α-Al2O3(1-102) following HF adsorption on the bare surface to θ = 8.2 nm⁻², reaction HF(g) → HF(surface, split or whole), 1.22 nm² cell
functional: HSE06//r2SCAN+rVV10
remark: not checked against measurements
average reaction energy from zero to this coverage: -1.93 eV
mean energy of reaction for raising the coverage from 6.6 per nm² to this value: -1.87 eV

GaN (10-10) slab with every top Ga bonded to one F and every top N to one H, after 1.0 N/nm² were exchanged, each N for 3 F, reaction N(surface) + 3/2 F2(g) → 3 F(surface) + 1/2 N2(g), 0.99 nm² cell
functional: HSE06//r2SCAN+rVV10
remark: not checked against measurements; a rebuilt layer, which a real surface needn't reach
average reaction energy from zero to this coverage: -8.16 eV

Ru(10-10) + 2.2 Br/nm² (adsorbed on the bare surface), reaction 1/2 Br2(g) → Br(surface), 0.92 nm² cell
functional: r2SCAN+rVV10
remark: this method missed its lab check; its electronic state is in doubt; r2SCAN+rVV10's magnetism here may be an artefact
average reaction energy from zero to this coverage: -2.72 eV
mean energy of reaction for raising the coverage from 1.1 per nm² to this value: -2.75 eV